DFT results

Ag8InSn2 in #12
functional: HSE03
density of states within about 0.4 eV of the Fermi energy: 0.273 states/eV per atom

MoC in P63/mmc, on the lattice of MoN
functional: LDA
density of states within about 0.4 eV of the Fermi energy: 0.337 states/eV per atom

NbMoSe4 in #164, -0.75% uniaxial strain along [11-20]
functional: HSE06+D3(BJ)
density of states within about 0.4 eV of the Fermi energy: 0.293 states/eV per atom

chromium titanium aluminum carbide in #194, -2% uniaxial strain along [0001]
functional: HSE06
density of states within about 0.4 eV of the Fermi energy: 0.260 states/eV per atom
spin polarization near the Fermi level: 20.89 %
largest local magnetic moment (spin contribution): 2.106 μB

Nb4MoSi3C8 in P3m1, +1.6% biaxial strain in the (0001) plane, other dimensions held
functional: SOGGA
remark: doubtful: the average over energy may be far from the value at the Fermi level itself, and can even change the other way
density of states within about 0.4 eV of the Fermi energy: 0.470 states/eV per atom

IrCoPbO6 in P-31m
functional: vdW-DF-cx
density of states within about 0.4 eV of the Fermi energy: 0.685 states/eV per atom
spin polarization near the Fermi level: -15.33 %
largest local magnetic moment (spin contribution): 0.419 μB

Ti2FeIr2PdZnGa in #24
functional: PBEsol
density of states within about 0.4 eV of the Fermi energy: 0.367 states/eV per atom
spin polarization near the Fermi level: 8.78 %
largest local magnetic moment (spin contribution): 0.469 μB

Ir10CuPd in #187
functional: PBEsol
remark: doubtful
density of states within about 0.4 eV of the Fermi energy: 1.169 states/eV per atom

Ir2Ni12CuAg in #65
functional: PBEsol
density of states within about 0.4 eV of the Fermi energy: 1.546 states/eV per atom
spin polarization near the Fermi level: -33.42 %
largest local magnetic moment (spin contribution): 0.563 μB

InAl5P3Sb3 in #156
functional: LDA
density of states within about 0.4 eV of the Fermi energy: 0.078 states/eV per atom

Y6Ru4ZnCd in P4/mmm, at 2 GPa
functional: PBEsol
density of states within about 0.4 eV of the Fermi energy: 0.613 states/eV per atom

MnFe8Pt3Pd4 in P4mm
functional: optB88-vdW
density of states within about 0.4 eV of the Fermi energy: 0.880 states/eV per atom
spin polarization near the Fermi level: -31.78 %
largest local magnetic moment (spin contribution): 3.010 μB

Ge5C in Fmmm
functional: r2SCAN
density of states within about 0.4 eV of the Fermi energy: 0.160 states/eV per atom

UTcC2 in Pnma, +4.5% shear strain between [001] and [100]
functional: HSE06
density of states within about 0.4 eV of the Fermi energy: 0.620 states/eV per atom
strain energy per atom: 6.923 meV per atom
shearing stress (τ): 4.900 GPa

Hf3ZrS4Se4 in #164, on the lattice of Hf3TiS4Se4
functional: LDA
density of states within about 0.4 eV of the Fermi energy: 0.143 states/eV per atom

Lu6Zn4CdSi in #65
functional: HSE06
density of states within about 0.4 eV of the Fermi energy: 0.457 states/eV per atom